wurtzite gallium mononitride [P6₃mc], Rh at an interstitial site, net spin 1 μB at charge +2 and 2 μB at charge +1 by DFT (r2SCAN) (remark: such energies were too low in their lab check) → vertical photoluminescence energy for electron capture at charge +2 0.63 eV, vertical optical ionization energy, electron to the conduction band, initial charge state +1 2.12 eV, vertical emission energy for recombination of a valence band hole with the defect in charge state +1 0.24 eV, vertical absorption energy for exciting a valence band electron to the defect at charge +2 1.74 eV
amorphous InGaZnO4, O atom (bonded to 1 In and 2 Ga; 3.10 Å from the defect) at an O vacancy holding two H (charge +2; as one H on metal and a hydroxyl; the missing O was bonded to 1 In, 1 Ga and 1 Zn; nearest metals Zn at 1.9 Å, Ga at 2.0 Å, In at 2.5 Å, Ga at 2.7 Å and Ga at 3.1 Å) by DFT (r2SCAN) (remark: such values missed their lab check; a learned potential made the glass) → ¹⁷O C_Q 3.11 MHz, quadrupolar asymmetry 0.69
α-cristobalite SiO₂(101) surface with 4.9 single silanols/nm², etch step (*O)Si(CH3)3 + H2O(g) → *OH + Si(CH3)3(OH)(g) (H2O breaking the last Si-O back bond), 1.63 nm² cell by r²SCAN+rVV10 → top of the slab's occupied states relative to vacuum at the end of the step, with any evolved gas removed -8.33 eV, lowest unoccupied energy level of the slab relative to vacuum after the reaction step and removal of any gaseous product -1.62 eV, outward surface dipole change per cell from before to after the step, with any gas-phase product removed -0.24 e Å
cementite-type Pd₃P, r2SCAN structure, axes c < a < b by HSE06 + Boltzmann transport with a constant mean free path (remark: the same calculation in r2SCAN missed its lab check) → Hall carrier density at 295 K from the absolute value of the average Hall coefficient 10.6 ×10²² cm⁻³, Hall mobility at 295 K divided by the mean free path in nm 0.335 cm²/Vs
N penetration into stepped Mo(321), 1.8 N atoms/nm², from its most stable site up to 2.15 Å deep to that 2.15 to 4.3 Å deep by rev-vdW-DF2 + harmonic transition-state theory → decimal logarithm of the rate constant k in reciprocal seconds at 200 °C -1.2, decimal logarithm of the rate constant k in reciprocal seconds at 300 °C 1.3, decimal logarithm of the rate constant k in reciprocal seconds at 400 °C 3.0
Ta₅Ni₄P₄ [I4/m], r2SCAN structure by HSE06 + Boltzmann transport with a constant mean free path (remark: the same calculation in r2SCAN missed its lab check) → ordinary Hall coefficient R0 at 295 K in a weak field parallel to a (negative for electron-like carriers) 3.79 ×10⁻¹⁰ m³/C, ordinary weak-field Hall coefficient at 295 K with the field along the c axis (negative for electron-like carriers) 1.74 ×10⁻¹⁰ m³/C, direction-averaged ordinary low-field Hall coefficient RH at 295 K (negative for electrons) 3.10 ×10⁻¹⁰ m³/C
SiFI* → SiI* + F* on the Si/Ti-terminated C54-TiSi₂(131) surface (lattice parameters a < b < c) by optB88-vdW//rev-vdW-DF2 (remark: the same calculation in rev-vdW-DF2 missed its lab check) → transition-state energy relative to the adsorbed reactant 0.12 eV
amorphous HfO₂ film surface with an areal OH density of 6.7/nm², reaction Ru(tmm)(CO)3 → Ru(tmm)(CO)2* + CO (Ru(tmm)(CO)3 = tricarbonyl(trimethylenemethane)ruthenium) at a full inhibitor layer of (dimethylamino)trimethylsilane (bound by SiMe3(NMe2) + H* → SiC3H9* + C2H7N; 2.5 per nm²), less one molecule per cell,, 1.19 nm² cell, gas at 10 Pa by transition-state theory on HSE06-D3(BJ)//r²SCAN+rVV10 (remark: not checked against measurements; one patch of a glass that a learned potential made; with estimated vibrations) → Ea,des of the gaseous product at 250 °C (Arrhenius) 0.27 eV, log10 of the desorption rate constant of the gaseous product in s⁻¹ at 250 °C 11.3